sodium bismuth sulfide (I4₁/amd) by G₀W₀@r²SCAN (with r²SCAN's spin-orbit coupling added) -> computed G0W0+SOC direct band gap 0.50 eV, computed Eg,dir − Eg (G0W0+SOC) 0.00 eV
Hf₂N₂Te (P2₁/m) by G₀W₀@r²SCAN (with r²SCAN's spin-orbit coupling added) -> computed G0W0+SOC direct band gap 2.45 eV, computed Eg,dir − Eg (G0W0+SOC) 0.54 eV
zirconium nickel antimonide (Zr₃Ni₃Sb₄) (I4̄3d) by G₀W₀@r²SCAN (with r²SCAN's spin-orbit coupling added) -> computed G0W0+SOC direct band gap 0.93 eV, computed Eg,dir − Eg (G0W0+SOC) 0.18 eV
lithium magnesium tin selenide (Li₂MgSn₂Se₄) (R3m) by G₀W₀@r²SCAN (with r²SCAN's spin-orbit coupling added) -> computed G0W0+SOC direct band gap 1.00 eV, computed Eg,dir − Eg (G0W0+SOC) 0.00 eV
CsIn₂GaSb₂Te₂ (I4̄m2) by G₀W₀@r²SCAN (with r²SCAN's spin-orbit coupling added) -> computed G0W0+SOC direct band gap 0.85 eV, computed Eg,dir − Eg (G0W0+SOC) 0.00 eV
lithium borocarbide (P6₃/mmc) by G₀W₀@r²SCAN -> computed G0W0+SOC direct band gap 2.05 eV, computed Eg,dir − Eg (G0W0+SOC) 0.34 eV
Li₃Ga₃As₄O₁₂ (P2₁2₁2) by G₀W₀@r²SCAN (with r²SCAN's spin-orbit coupling added) -> computed G0W0+SOC direct band gap 6.38 eV, computed Eg,dir − Eg (G0W0+SOC) 0.00 eV
Ga3SbO6F2 (P-31c) by G₀W₀@r²SCAN (with r²SCAN's spin-orbit coupling added) -> computed G0W0+SOC direct band gap 5.68 eV, computed Eg,dir − Eg (G0W0+SOC) 0.17 eV
lithium magnesium aluminum sulfide (LiMg₂AlS₄) (Pmn2₁) by G₀W₀@r²SCAN -> computed G0W0+SOC direct band gap 5.93 eV, computed Eg,dir − Eg (G0W0+SOC) 0.00 eV
MoTeF₁₀ (P2₁) by G₀W₀@r²SCAN (with r²SCAN's spin-orbit coupling added) -> computed G0W0+SOC direct band gap 5.85 eV, computed Eg,dir − Eg (G0W0+SOC) 0.02 eV
lead magnesium titanium oxide (PbMg₃Ti₄O₁₂) (Im3̄) by G₀W₀@r²SCAN (with r²SCAN's spin-orbit coupling added) -> computed G0W0+SOC direct band gap 4.02 eV, computed Eg,dir − Eg (G0W0+SOC) 0.19 eV
mercury molybdenum telluride (HgMoTe₂) (P6₃/mmc) by G₀W₀@r²SCAN (with r²SCAN's spin-orbit coupling added) -> computed G0W0+SOC direct band gap 1.11 eV, computed Eg,dir − Eg (G0W0+SOC) 0.14 eV
Mg₅Tl₂In₁₂Si₅Sb₂As₂P₂₀ (C2) by G₀W₀@r²SCAN (with r²SCAN's spin-orbit coupling added) -> computed G0W0+SOC direct band gap 1.23 eV, computed Eg,dir − Eg (G0W0+SOC) 0.03 eV
LiAlO2 (Pmmn) by G₀W₀@r²SCAN -> computed G0W0+SOC direct band gap 9.89 eV, computed Eg,dir − Eg (G0W0+SOC) 0.17 eV
lithium silver oxide (LiAgO) (I4/mmm) by G₀W₀@r²SCAN (with r²SCAN's spin-orbit coupling added) -> computed G0W0+SOC direct band gap 3.14 eV, computed Eg,dir − Eg (G0W0+SOC) 0.55 eV
Ba2PbTiO6 (Pm) by G₀W₀@r²SCAN (with r²SCAN's spin-orbit coupling added) -> computed G0W0+SOC direct band gap 2.35 eV, computed Eg,dir − Eg (G0W0+SOC) 0.06 eV